DFT results

Calculations on ordered Sn0.125Si0.875 in P-43m (under uniaxial strain of +1.5% in the [110] direction, other dimensions fixed) with r²SCAN yield a calculated minimum vertical band gap of 0.362 eV. Calculations on As3N5 in Imm2 with GGA-PBEsol yield a reciprocal of the direction-averaged inverse hole effective mass of 1.413 m_e. Calculations on Ta2Re2SeTe7 in P3m1 (under an applied pressure of 1.5 GPa) with r²SCAN yield a N(E) within ~0.4 eV of EF of 0.661 states/eV per atom. With HSE06@PBE, we obtain for NaLaZr2O6 in Imm2 ((001) in-plane biaxial strain of +3.6%) a calculated minimum vertical band gap of 5.625 eV. With LDA, we obtain for InS in P-6m2 a calculated minimum vertical band gap of 0.603 eV. Measurements on InS (β, orthorhombic) find a smallest direct gap of 2.58 eV. With GGA-PBE, we obtain for Ho2NiGe3 in P6/mmm a cell parameter a of 8.204 Å and a c of 4.022 Å. Calculations on ordered PbS0.75Se0.25 in Cmmm ((001) in-plane biaxial strain of +3%) with GGA-PBE yield a cell parameter a of 8.831 Å, a b of 12.49 Å, a c of 4.196 Å, a theoretical density of 7.206 g/cm3, an average nearest-neighbor distance of 3.034 Å and a minimum first-shell distance around Se of 3.091 Å. With PET-MAD-S 1.6 (machine-learned potential), we obtain for PbZnTe2 in P-4m2 (remark: doubtful: the cell is unstable against strain in DFT) an elastic stiffness coefficient c11 of 45.93 GPa, an elastic stiffness coefficient c12 of 19.85 GPa, an elastic stiffness coefficient c13 of 30.35 GPa, an elastic stiffness coefficient c33 of 56.27 GPa and an elastic stiffness coefficient c44 of -31.93 GPa.